Simulation summary

According to LAK on r2SCAN geometries, an O atom (bonded to 1 In, 1 Ga and 1 Zn at 1.90 to 2.15 Å) in amorphous In-Ga-Zn oxide (In:Ga:Zn = 2:3:1) (defect-free, quenched sample 3) (remark: such values missed their lab check; a learned potential made the glass) has a ¹⁷O quadrupolar coupling constant C_Q of 2.61 MHz.

At the HSE06 on r2SCAN geometries level, an O atom (bonded to 2 In and 2 Zn; 3.86 Å from the defect) at two interstitial H from a split H2 (charge 0; as one H on metal and a hydroxyl; the metals nearest to either H are Zn at 1.7 Å, Zn at 1.8 Å, Zn at 2.2 Å, In at 2.6 Å and In at 2.8 Å) in In-Ga-Zn oxide (amorphous, 2:1:3 metal atomic ratio) (remark: such values missed their lab check; a learned potential made the glass) shows a ¹⁷O quadrupolar coupling constant C_Q of -2.26 MHz.

At the r2SCAN level, an O atom (bonded to 4 In; 2.43 Å from the defect) at interstitial H (charge +1; as a hydroxyl; nearest metals Zn at 2.5 Å, In at 2.6 Å, In at 2.6 Å, Zn at 2.7 Å and In at 2.8 Å) in non-crystalline In-Zn oxide of metal composition In:Zn = 2:1 (remark: such values missed their lab check; a learned potential made the glass; the sign means little, as η is near 1) shows a ¹⁷O quadrupolar coupling constant C_Q of 1.59 MHz and an asymmetry ηQ of the quadrupole coupling tensor of 0.91.

According to r2SCAN, an O atom (bonded to 2 In and 1 Zn; 2.90 Å from the defect) at interstitial H (charge +1; as a hydroxyl; nearest metals Zn at 2.4 Å, In at 2.7 Å, In at 2.7 Å, In at 2.8 Å and Zn at 2.9 Å) in In-Ga-Zn oxide (amorphous, 2:1:2 metal atomic ratio) (remark: such values missed their lab check; a learned potential made the glass) has a ¹⁷O quadrupolar coupling constant C_Q of 4.09 MHz and an asymmetry ηQ of the quadrupole coupling tensor of 0.61.

According to HSE06 on r2SCAN geometries, an O atom (bonded to 1 Ga and 3 Zn; 3.28 Å from the defect) at interstitial H (charge +1; as a hydroxyl; nearest metals Ga at 2.3 Å, Zn at 2.4 Å, Ga at 2.4 Å, Ga at 2.6 Å and Zn at 2.7 Å) in amorphous Ga-Zn oxide (Ga:Zn = 1:2) (remark: such values missed their lab check; a learned potential made the glass) has a ¹⁷O quadrupolar coupling constant C_Q of 3.30 MHz.

According to LAK on r2SCAN geometries, an O atom (bonded to 3 Ga; 3.99 Å from the defect) at an O vacancy holding two H (charge 0; as two H on metals; the missing O was bonded to 1 In and 2 Ga; nearest metals Ga at 2.0 Å, In at 2.0 Å, Ga at 2.4 Å, Ga at 3.0 Å and Ga at 3.2 Å) in amorphous In-Ga oxide (In:Ga = 1:5) (remark: such values missed their lab check; a learned potential made the glass) has a ¹⁷O quadrupolar coupling constant C_Q of 5.57 MHz.

At the HSE06 on r2SCAN geometries level, an O atom (bonded to 1 In and 2 Ga; 2.88 Å from the defect) at an O vacancy holding one H (charge +1; as H on metal; the missing O was bonded to 3 In and 1 Ga; nearest metals Ga at 1.8 Å, In at 2.2 Å, In at 2.3 Å, In at 2.8 Å and Ga at 3.4 Å) in non-crystalline In-Ga oxide of metal composition In:Ga = 3:1 (remark: such values missed their lab check; a learned potential made the glass) shows a ¹⁷O quadrupolar coupling constant C_Q of 5.06 MHz.

At the LAK on r2SCAN geometries level, an O atom (bonded to 3 Ga; 2.64 Å from the defect) at interstitial H (charge +1; as a hydroxyl; nearest metals Ga at 2.4 Å, Ga at 2.5 Å, Ga at 2.5 Å, Zn at 3.0 Å and Ga at 3.1 Å) in non-crystalline Ga-Zn oxide of metal composition Ga:Zn = 5:1 (remark: such values missed their lab check; a learned potential made the glass) shows a ¹⁷O quadrupolar coupling constant C_Q of 5.24 MHz.